{"formula": "free-standing HfO2 slab (parent phase: monoclinic P21/c, orientation: (001), cation layers: 7)", "case": "bare surfaces", "xc": "r²SCAN on r²SCAN+rVV10 geometries", "remark": "not checked against measurements", "E_surf (mean of both faces) [J/m2]": 1.77, "energy above the bulk monoclinic (P21/c) polymorph [meV per cation]": 416.3, "abs. face-to-face vacuum-level offset [eV]": 0.02}
{"formula": "a free-standing (100) film of 6 cation layers cut from monoclinic (P21/c) Hf0.5Zr0.5O2", "case": "Hf and Zr in alternate planes, with 2 × (O replaced by NH) on each face per 27 Å² cell", "xc": "HSE06 on r²SCAN+rVV10 geometries", "remark": "not checked against measurements; sensitive to the arrangement of H", "abs. face-to-face vacuum-level offset [eV]": 0.00, "shift in bulk-based ionization potential from the bare-slab value (averaged over both surfaces) [eV]": -1.76}
{"formula": "splitting of chemisorbed CC(O)CC(CF3)O into adsorbed CC(O)CC(CF2)O and a fluorine adatom on Al-terminated θ-CuAl2(001)", "xc": "harmonic transition-state theory on r²SCAN+rVV10//rev-vdW-DF2", "remark": "the same calculation in rev-vdW-DF2 missed its lab check on barriers; the surface itself rearranges", "log10(kf/s⁻¹) at 200 °C": 10.3, "log10(kf/s⁻¹) at 300 °C": 10.7, "log10(kf/s⁻¹) at 400 °C": 10.9, "common logarithm of the rate constant of the back reaction in s⁻¹ per site, at 300 °C and unit coverages": -3.3}
{"formula": "reduced-density amorphous InGaZnO4 (ρ = 5.24 g cm⁻³)", "case": "Zn atom (neighbours O at 1.89 and 1.95 Å; nearest metal Ga at 3.13 Å; 1.92 Å from the defect) with the most spin in its sphere at an O vacancy (charge +1; the missing O was bonded to 2 In and 1 Zn; nearest metals Zn at 1.9 Å, In at 2.3 Å, In at 2.5 Å, Ga at 3.1 Å and Ga at 3.8 Å)", "xc": "HSE06 on r²SCAN geometries", "remark": "a learned potential made the glass; this form is never the stable one in HSE06", "s-orbital spin population in the atom's PAW sphere [electrons]": 0.123, "p-orbital spin population in the atom's PAW sphere [electrons]": 0.062, "spin-up minus spin-down d occupation in the atom's PAW sphere [electrons]": -0.001}
{"formula": "the gas-phase dissociative electron attachment e⁻ + Al(iBu) → Al + iBu⁻", "xc": "r²SCAN-D4//ωB97X-D3(BJ)", "remark": "not checked against measurements", "minimum energy thermochemically required for the reaction at 0 K [eV]": 2.63}
{"formula": "gaseous IrCl(CO)2⁻", "case": "doublet, anion of: dicarbonylchloroiridium", "xc": "ωB97X-D3(BJ)", "stockholder (Hirshfeld) charge on Ir [e]": -0.12, "stockholder (Hirshfeld) charge on Cl [e]": -0.43, "minimum Hirshfeld charge on a single CO ligand [e]": -0.24, "highest q_Hirshfeld among the carbonyl ligands [e]": -0.21, "unpaired spin population on iridium from Hirshfeld analysis": 0.55, "unpaired spin population on chlorine from Hirshfeld analysis": 0.08}
{"formula": "CaNi2P2", "sg": "I4/mmm", "xc": "hybrid DFT (HSE06)", "remark": "not checked against measurements", "Sharvin conductance per unit area through the (001) plane [×10¹⁵ S/m²]": 0.635, "Sharvin conductance per unit area through the (100) plane [×10¹⁵ S/m²]": 0.579, "Sharvin conductance per unit area through the (110) plane [×10¹⁵ S/m²]": 0.568, "Sharvin conductance per unit area through the (101) plane [×10¹⁵ S/m²]": 0.590, "Sharvin conductance per unit area through the (111) plane [×10¹⁵ S/m²]": 0.572, "orientation-averaged ballistic conductance per unit area [×10¹⁵ S/m²]": 0.600}
{"formula": "monoclinic (P21/c) Hf0.5Zr0.5O2 with Ge on 25% of the cation sites", "case": "stress-free, one quasi-random Hf12Zr12Ge8O64 cell", "xc": "r²SCAN+rVV10", "remark": "the monoclinic phase is strongly distorted", "mean qB(Ge) [e]": 2.53, "mean qB(Hf) [e]": 2.72, "mean qB(Zr) [e]": 2.69, "mean qB(O) [e]": -1.33}
{"formula": "silicon impurity at the CSL Σ9 (114)[1-10] symmetric tilt boundary in fcc rhodium", "case": "solute coverage of one atom per 1.23 nm²", "xc": "DFT (r2SCAN)", "remark": "only its sign was checked against measurements; the host has moments that may be an artifact; the fracture surfaces are metastable", "solute-induced change in the work of separation per solute atom in the Rice-Wang model, solute staying where cleavage leaves it (negative = embrittling) [eV]": -0.51, "change in the Griffith work of interfacial separation due to the solute (solute left at the site where cleavage finds it) [J/m2]": -0.07}
{"formula": "methylated amorphous SiO2 (a model of SiOCH), with 2.8 Si-CH3 and 1.4 OH per nm²", "case": "reaction OH* + BuNH2 → C4H10N* + H2O (BuNH2 = butylamine), 1.45 nm² cell, gas at 10 Pa", "xc": "transition-state theory on optB88-vdW//r²SCAN+rVV10", "remark": "r2SCAN+rVV10 missed its lab check on sticking probabilities; one patch of a glass that a learned potential made; the slab may have a lower form", "Arrhenius activation energy for reaction from the adsorbed state (250 °C) [eV]": 1.48, "lg(k/s⁻¹) for the reaction starting from the adsorbed state, 250 °C": -1.8, "log10(k_rev/s⁻¹) at 250 °C": 4.3, "base-10 logarithm of the reactive sticking coefficient, 250 °C": -8.7}
{"formula": "a-In-Ga-O (cation ratio In:Ga = 1:2)", "case": "Ga atom (bonded to 5 O at 1.86 to 2.08 Å), no defects, quench #2", "xc": "HSE06 on r²SCAN geometries", "remark": "such values missed their lab check; a learned potential made the glass", "⁷¹Ga QCC (C_Q) [MHz]": -16.2}
{"formula": "free-standing ZrO2 slab (parent phase: tetragonal P42/nmc, orientation: (110), cation layers: 6)", "case": "hkl for a 3.6 × 3.6 × 5.2 Å cell, ε_biax = +1.5%, bare, symmetry enforced", "xc": "PBEsol on r²SCAN+rVV10 geometries", "remark": "not checked against measurements; keeps its phase only while its symmetry is held", "E_surf (mean of both faces, relative to the equally strained crystal) [J/m2]": 1.91, "excess energy over the strain-free bulk monoclinic polymorph (P21/c) [meV per cation]": 647.3, "abs. face-to-face vacuum-level offset [eV]": 0.00}
{"formula": "adsorbate-free Si(100)-p(2×2) with tilted Si–Si dimers", "case": "etch step SOCl2(g) → Cl (on 1 Si) + SOCl (on 1 Si) (SOCl2 breaking its S-Cl bond), A_cell = 1.18 nm²", "xc": "rev-vdW-DF2//r²SCAN+rVV10", "remark": "not checked against measurements", "adsorption energy ΔE_ads of the unreacted species (more negative = more strongly bound) [eV]": -1.27, "energy of the product state with respect to the non-interacting reactants [eV]": -2.77, "ΔE_rxn (separated reactants → product, best site found) [eV]": -2.86}
{"formula": "AlN(0001) with OH (θ = 3/4) and H2O (θ = 1/4) coadsorbed on separate top-layer Al atoms", "case": "Cl atom (bonded to Hf; accepting 3 H bonds from O; one of 4 alike) of intact adsorbed HfCl4, adsorbed at an areal density of 1.00/nm²", "xc": "PBEsol ΔSCF on r²SCAN+rVV10 geometries", "remark": "its lab check passed, but had no case like this; the slab has an unscreened polarization field; the surface is metastable, as it has a lower form; the slab's own field lowers the top's lines by roughly 0.55 eV against the substrate's; at best metastable, as a reacted form is lower; a bond of the surface opens", "Cl 2p3/2 XPS binding energy referred to the vacuum level of the surface before adsorption and calibrated to a single measured peak [eV]": 202.62}
{"formula": "titanium–cadmium neutral-atom pair in isolation", "case": "head-on approach along the lowest potential curve found, at the stated c.m. energy", "xc": "scalar-relativistic PBE0", "remark": "not checked against measurements", "minimum interatomic separation R_min in a collision at 1 eV [Å]": 2.221, "minimum interatomic separation R_min in a collision at 3 eV [Å]": 1.993, "minimum interatomic separation R_min in a collision at 10 eV [Å]": 1.684, "minimum interatomic separation R_min in a collision at 30 eV [Å]": 1.388, "minimum interatomic separation R_min in a collision at 100 eV [Å]": 1.078, "minimum interatomic separation R_min in a collision at 300 eV [Å]": 0.826}
{"formula": "beta-Si3N4", "case": "Mg-for-Si substitution adjacent to a N vacancy (Mg_Si–V_N), N site, CN = 3 (Si), d_avg = 1.73 Å, M = 1 μB (q = 0), 0 μB (q = -1)", "xc": "r²SCAN + one-dimensional multiphonon theory with HSE06 coupling", "remark": "one charge is never the lowest (negative U); from an extrapolated curve; near or past the s-wave limit, so it only shows fast capture; such values missed their lab check badly, and real capture can be far faster", "hole capture cross-section σp at 300 K via direct multiphonon emission, defect charge q = -1 before capture [cm²]": 1e-15}
{"formula": "the gas-phase reaction Sc(NH2)3 → Sc(NH2)2 + NH2", "xc": "ωB97M-V//PBE0-D3(BJ)", "remark": "not checked against measurements", "enthalpy of bond dissociation at 298 K [kJ/mol]": 429.4, "Gibbs free energy of reaction at 298 K and 1 bar [kJ/mol]": 380, "Gibbs free energy of reaction at 500 K and 1 bar [kJ/mol]": 347, "Gibbs free energy of reaction at 700 K and 1 bar [kJ/mol]": 315}
{"formula": "gas-phase dissociative ionization e⁻ + AcOEt → CH3CH2OCO⁺ + CH3 + 2 e⁻", "case": "parent molecule: ethyl acetate", "xc": "ωB97M-V//ωB97X-D3(BJ)", "minimum energy thermochemically required for the reaction at 0 K [eV]": 10.97}
{"formula": "CH3C(CH3)NH adsorbed on Mo(321)", "xc": "rev-vdW-DF2", "smallest bond length between C of the adsorbate and Mo of the surface [Å]": 2.22, "smallest bond length between N of the adsorbate and Mo of the surface [Å]": 2.10, "C-C bond length of the adsorbed species [Å]": 1.51, "C–N bond length in the adsorbate [Å]": 1.42}
{"formula": "polar orthorhombic (Pca21) HfO2 with Al on 6.25% of the cation sites and compensating vacancies on 1.56% of the O sites", "case": "clamped to the polar phase's (001) plane at +1% biaxial strain, in its own lowest orientation, one quasi-random Hf30Al2O63 cell", "xc": "r²SCAN+rVV10", "mean qB(Al) [e]": 2.59, "mean qB(Hf) [e]": 2.73, "mean qB(O) [e]": -1.38}
{"formula": "clean Si(001) 2×1", "case": "reaction SiH3CH3(g) → SiH2CH3* + H* (dissociative adsorption; SiH2CH3 goes to the Sn atom and H to the Si atom) at the two atoms of one dimer (bare Si and bare Sn), in-plane supercell area 2.36 nm²", "xc": "RPBE//r²SCAN+rVV10", "remark": "r2SCAN+rVV10 missed its lab check on barriers; the saddle covers only part of the step", "activation energy with respect to the adsorbed reactant [eV]": 0.33, "transition-state energy relative to the separated reactants [eV]": 0.25}
{"formula": "gas-phase dissociation MoO(NMe2) → MoO + NMe2", "xc": "r²SCAN-D4//ωB97X-D3(BJ)", "remark": "not checked against measurements", "D_0 [eV]": 3.50}
{"formula": "O-covered Ir(111) (0.25 ML, fcc sites, 2×2)", "case": "surface Ir atom (bonded to O and 9 Ir, and to Zr of the adsorbate; 1.2 Å below the adsorbate-free surface's top heavy atom) beside intact adsorbed ZrCl4, adsorbed at an areal density of 0.98/nm²", "xc": "PBEsol ΔSCF on r²SCAN+rVV10 geometries", "remark": "its lab check passed, but had no case like this", "EB(Ir 4f7/2) (EF = 0, calibrated to one experimental line) [eV]": 60.66, "Ir 4f7/2 CLS relative to the substrate component [eV]": -0.15}
{"formula": "lone Ru adatom at a B-type step edge on the Ru(0001) surface", "xc": "RPBE", "remark": "the same calculation in r2SCAN+rVV10 missed its lab check on metal adatoms; functionals disagree on its spin", "ΔE_ads at the bottom of the step, from the free atom (negative for exothermic adsorption) [eV]": -5.205}
{"formula": "gas-phase ion-pair formation e⁻ + hfac → CF3CCHC(O)CF3⁺ (rearranged) + O⁻ + e⁻", "case": "parent molecule: the neutral radical of the hexafluoroacetylacetonato ligand", "xc": "r²SCAN-D4//ωB97X-D3(BJ)", "remark": "not checked against measurements", "minimum energy thermochemically required for the reaction at 0 K [eV]": 12.25}
{"formula": "nitrogen substituting for oxygen in amorphous indium gallium oxide with In:Ga = 3:1", "case": "O site, d(O–Ga) = 1.84, 1.98 Å and d(O–In) = 2.24, 2.43 Å in the pristine structure", "xc": "HSE06 (relaxed in HSE06)", "remark": "a learned potential made the glass; not checked against measurements, and a related check on crystals missed; the RPA puts such levels lower in energy; one site in one model", "trap depth Ec − Et (+1/-1) [eV]": 0.31}
{"formula": "Cu2O(100) with 5.6×10¹⁴ cm⁻² bridging OH (copper native oxide model)", "case": "reaction CoCp2 → C10H9Co* + H* (by C-H scission; CoCp2 = bis(cyclopentadienyl)cobalt), in-plane cell area 1.43 nm²", "xc": "r²SCAN+rVV10", "dTS(H–O) of the bond formed in the reaction [Å]": 1.44, "dTS(C–Cu) of the bond formed in the reaction [Å]": 1.93, "C–H separation at the saddle point for the bond that breaks [Å]": 1.26, "TS imaginary frequency (lower bound) [cm^-1]": 238}
{"formula": "MeSH adsorbed on fluorinated α-Al2O3(0001), with 15.3 bridging F per nm²", "case": "coverage 0.73 per nm², intact", "xc": "HSE06-D3//r²SCAN+rVV10", "remark": "not checked against measurements", "binding energy to the surface (negative if bound) [eV]": -0.29}
{"formula": "Cr_S point defect in suspended monolayer 2H-WS2", "xc": "rev-vdW-DF2", "charge state with the lowest formation energy at midgap EF [e]": 0.00}
{"formula": "LaB6", "sg": "Pm-3m", "case": "cell and coordinates from the r²SCAN meta-GGA", "xc": "DFT (r2SCAN)", "ρλ at constant λ [×10⁻¹⁶ Ω m²]": 16.5}
{"formula": "aqueous-phase Si–H bond breaking induced by HF2⁻ in the Si(GeH3)(OH)2–H cluster representing SiGe", "case": "plus 3 explicit H2O, etchant conc. 1 M, proceeding associatively", "xc": "LC-ωPBE-D3(BJ)/SMD//B3LYP-D4", "remark": "this method missed its lab check; the change with temperature is unreliable", "log10 of the Eyring rate constant per bond (s⁻¹) at 80 °C and 1 M etchant": 2.1}
{"formula": "third transition state in the aqueous cleavage of the Si-Si bond of Si(SiH3)(OH)2-SiH3 (a cluster model of silicon) by OH⁻ with N(CH3)4⁺", "case": "3 further explicit waters, etchant at 1 mol/L, its parts already together, associative path; at this point: H transfer", "xc": "ωB97M-V/SMD//B3LYP-D4", "intrinsic atomic orbital partial charge on the central silicon atom [e]": 1.50, "net atomic charge of the leaving Si from IAO population analysis [e]": -0.06}